Computed values

We ran HSE06 on a defect pair of an Al atom occupying a Hf lattice site and a W atom occupying a Hf lattice site in HfZrO₄ in #7 (chemically ordered alloy, most stable configuration at every charge state) (remark: the supercell may bias an open shell's anisotropy; it may have changed its form; not checked against measurements) and found that its E_form(ε_biax = +2%) − E_form(ε_biax = 0), (001) plane, q = 0 is -31 meV. We ran HISS on H_i in the interface region of Al₂O₃ on In-terminated InAs(001) (2.0 Å into the InAs from interface 2, the lower cation-terminated (001) face of InAs against Al2O3, bonded to 1 As at charge +1, bonded to 1 In at charge -1) (remark: one site in one model; one charge is only metastable; includes a wider rearrangement of the stack; not converged with the cell's size; the same calculation in HSE06 missed its lab check) and found that its energy of the +1/0 transition level relative to the valence-band edge of InAs is 1.82 eV and its energy of the +1/-1 transition level relative to the valence-band edge of InAs is 1.17 eV. When Ge-Ge bond breaking by HF in aqueous germanium etching (cluster model Ge(GeH₃)(OH)₂-GeH₃) (1 additional explicit water molecule(s), etchant 1 mol/L, direct mechanism without adduct) is calculated with ωB97M-V/C-PCM//B3LYP-D4 (remark: this method missed its lab check; ωB97M-V's barriers for Ge and SiGe are far above those from measured etch rates), the Gibbs free energy barrier at 25 °C (largest rise from the reactants or any preceding minimum) is 192.3 kJ mol⁻¹ and the common logarithm of the transition-state theory (TST) rate per bond per second in 1 molar etchant at 25 °C is -20.9. We ran optB88-vdW//rev-vdW-DF2 on the reaction Ti(N(CH3)2)Cl2* → TiCl2* + N(CH3)2* on Si-terminated C49-TiSi2(021) (axes a < c < b) (remark: the same calculation in rev-vdW-DF2 missed its lab check) and found that its transition-state energy relative to the adsorbed reactant is 0.23 eV. We ran HISS on interstitial Cl near the interface of HfO2/SiO2 on Si(001) (model 2) (1.7 Å into the amorphous SiO2 from interface 4, the lower (001) face of Si against SiO2, bonded to 1 Si at charge +1, bonded to 1 Hf + 1 Si at charge -1, Fermi level at the VBM of Si, against Cl2 molecules) (remark: one site in one model; its depth differs with its charge; not checked against measurements) and found that its defect formation energy in charge state -1 is 0.29 eV. When the band of the antisymmetric C-H stretch of CH3 bonded to N (the lower in wavenumber of 2 such; 7 modes per cell) at the reacting site before the step O-Mo(NMe2)3* → O-MoH(NMe2)2* + MeN=CH2 (earlier: Mo(NMe2)4 binds at O-H and loses NMe2 as HNMe2) on SiO₂(101) (α-cristobalite, 4.9 single silanols/nm²) (cell area 1.6 nm²) is calculated with rev-vdW-DF2, the d_avg of the bonds involved in the stretching mode is 1.108 Å. When a defect pair of a C atom occupying an As lattice site and a C atom occupying an As lattice site in CuAu-type InGaAs₂ (In and Ga in alternate (001) planes (the real alloy is mostly random), charge +2, C1 symmetry, local vibrational mode: the highest of 4 found about its light atoms, mainly a stretch of C-C) is calculated with HSE06 at r2SCAN's lattice, the harmonic wavenumber for a supercell of 64 lattice sites with single-k-point sampling is 1947 1/cm. When the band of the scissor of AsH2 bonded to Si (one mode per cell) at the reacting site after the step AsH3(g) → AsH2* + H* (at the two atoms of one dimer (bare Si and bare Si)) on clean Si0.75Ge0.25(001)-2×1 (2.4 nm² cell) is calculated with PBEsol (remark: the product may have lower forms), the harmonic frequency ω is 926 1/cm. When a defect pair of a Si atom occupying an Al lattice site and a vacant O site in theta-Al₂O₃ (charge 0, spin 1/2, on the Al site with 4 O at a mean 1.77 Å and the O site with 3 Al at a mean 1.79 Å, about C1 symmetry, nucleus: O with 3 Al at 1.76 to 1.86 Å, 3.36 Å from the atom with the most spin) is calculated with HSE06, the Np↑ − Np↓ in the atom's PAW sphere is 0.010 electrons. We ran HISS on a Si vacancy with added 3 H near the interface of Si3N4 on Si(001) (1.2 Å into the Si from interface 1) (remark: one site in one model; includes a wider rearrangement of the stack; its rebonding leaves an atom further out short of a bond; a nearby site is lower; a lower state of another sort isn't counted; its depth differs with its charge; not checked against measurements) and found that its binding energy relative to 3 free H atoms (positive if bound), Fermi level at the VBM of Si is 8.96 eV. We ran PBE0-D3(BJ)/SMD//B3LYP-D4 on HF-mediated aqueous Si-O bond scission in Si(C₂H₅)(CH₃)₂-OSiH₃, modelling a silylated oxide or a low-k film (plus 3 explicit H2O, etchant conc. 1 M, proceeding associatively on a path other than the lowest found) (remark: this method missed its lab check) and found that its Gibbs free energy barrier at 25 °C (largest rise from the reactants or any preceding minimum) is 116.2 kJ mol⁻¹. When dissociation of adsorbed N₂H₄ into 2 adsorbed NH₂ on Ru(101̄5) at an O precoverage of 8.9 nm⁻² (surface cell area 1.35 nm²) is calculated with RPBE//rev-vdW-DF2 (remark: the layer rearranges into a higher form than its reference, and a lower one may exist; the search may have missed a lower arrangement of the layer), the transition-state energy relative to the adsorbed reactant is 0.60 eV, the ETS − E(separately adsorbed products) is 2.50 eV and the transition-state energy relative to that on the clean surface, both referenced to the gas phase is 0.38 eV.